Computed values

Calculations on LiMnF3 in Pna2_1 with DFT (PBE) yield a total magnetic moment per atom of 0.00 μB per atom. With r2SCAN meta-GGA, we obtain for VCuGa in Cmcm (no spin) a density ρ of 7.85 g/cc, an energy of cohesion of 3.92 eV/atom and a total density of states (TDOS) at E_F of 0.415 per eV per atom. Calculations on Eu3SnN in Pm-3m with r2SCAN meta-GGA yield a largest atomic magnetic moment of 6.54 Bohr magnetons, a magnetization of 1.84 T, an absolute value of the spin polarization at E_F of 96 % and an energy advantage of parallel spin alignment over the best alternative arrangement of 10 meV per magnetic atom. Calculations on Rb2CrVF6 in I4/mmm with r²SCAN+U yield a volume of 15.0 Å³ per atom. Calculations on ruthenium ditelluride in Pa-3 with the RPA on formation and cohesion (on PBEsol's orbitals) yield a RPA formation energy of -0.41 eV/atom and an atomisation energy per atom within the random phase approximation (RPA) of 4.01 eV/atom. In the lab, it shows a formation enthalpy of -179 kJ/mol (pyrite type, 298 K). Calculations on CsRbMg2Bi2 in P4mm with HSE06 hybrid DFT yield a calculated bandgap energy of 0.98 eV. With the learned potential PET-OMATPES, at its own relaxed structure and not DFT's, we obtain for Na2NiFeO4 in I-4 an equilibrium volume predicted by a machine-learned interatomic potential of 12.80 Å³ per atom, a MLFF-predicted E_form after MLFF relaxation of -1.446 eV/atom and a ML-potential decomposition energy (negative if stable, all structures relaxed with the same potential) of 104 meV per atom. Calculations on scandium bromide in R-3 with DFT (PBE) yield a density ρ of 3.26 g/cc, a signed distance to the hull of all other phases (positive above) of -662 meV per atom and an energy of cohesion of 3.81 eV/atom. In experiments on ScBr3 (FeCl3 type, R-3), the density is 3.93 g/cm³ (298 K). With r2SCAN meta-GGA, we obtain for Tl2Hg6Te7 in P-421m a volume of 36.5 Å³ per atom. With r²SCAN+U, we obtain for CrVO4-type TiPO4 in Cmcm a density ρ of 3.50 g/cc and a signed distance to the hull of all other phases (positive above) of -46 meV per atom. Calculations on PtTe2 in Pbca with r²SCAN+rVV10 yield a ΔE_f of -0.27 eV/atom. When PtTe2 (P-3m1) is measured, the formation enthalpy is -14 kcal/mol (298 K). Calculations on lithium vanadyl arsenate in Cmme with r²SCAN+U (remark: the magnetic order is undecided) yield a largest atomic magnetic moment of 0.71 Bohr magnetons, a magnetization of 0.12 T and an energy advantage of parallel spin alignment over the best alternative arrangement of 0.0 meV per magnetic atom. With r²SCAN+rVV10, we obtain for NaTcCl6 in R-3 a density ρ of 2.93 g/cc, a signed distance to the hull of all other phases (positive above) of 53 meV per atom, an energy of cohesion of 3.14 eV/atom and a total density of states (TDOS) at E_F of 0.42 per eV per atom. With HSE06 hybrid DFT, we obtain for PbMgP2S6 in R3 a calculated minimum direct energy gap of 3.60 eV. With r²SCAN+U, we obtain for DyVO3 in Pnma a density ρ of 7.77 g/cc and a signed distance to the hull of all other phases (positive above) of -59 meV per atom. Calculations on Mo3Mn4Al in R-3m with r2SCAN meta-GGA yield a volume of 14.4 Å³ per atom.